Within r2SCAN ΔSCF on r2SCAN+rVV10 geometries, a C atom (bonded to 2 O, and to Si of the surface) of intact adsorbed CO2 on p(2×2) asymmetric-dimer reconstruction of clean Si(100) (coverage 0.85 per nm²) (remark: less sure, as electrons probably drifted into a level that the hole pulls down) is found to have a C 1s BE (vs. E_vac of the adsorbate-free surface, one-point calibration to experiment) of 292.15 eV.
Within rev-vdW-DF2, CH3CH2CH adsorbed on Sc/Si-terminated ScSi(010) (axes c < a < b) is found to have a shortest C-Si distance (adsorbate C, surface Si) of 1.95 Å, a shortest C-Sc distance (adsorbate C, surface Sc) of 2.37 Å, a shortest H-Sc distance (adsorbate H, surface Sc) of 2.29 Å, a maximum C-H bond length within the adsorbate of 1.12 Å and a C-C bond length of the adsorbed species of 1.54 Å.